- β-KSbP2Se6 (P2_1): PBE crystal density 3.86 g/cm^3, formation energy ΔEcp relative to the most competing phases -20 meV atom⁻¹, cohesive energy Ec 3.00 eV/atom
- KB2H7 (Pmn21): PBE crystal density 0.97 g/cm^3, formation energy ΔEcp relative to the most competing phases 43 meV atom⁻¹, cohesive energy Ec 3.17 eV/atom
- MoLi3NaO5 (P-1): r²SCAN crystal density 3.76 g/cm^3, formation energy ΔEcp relative to the most competing phases 11 meV atom⁻¹, cohesive energy Ec 4.78 eV/atom
- potassium cyanide (KCN) (P6_3mc): r²SCAN crystal density 1.17 g/cm^3, formation energy ΔEcp relative to the most competing phases 196 meV atom⁻¹, cohesive energy Ec 4.72 eV/atom [observed: KCN (cubic, Fm-3m): density 1.55 g/cm³ (298 K)]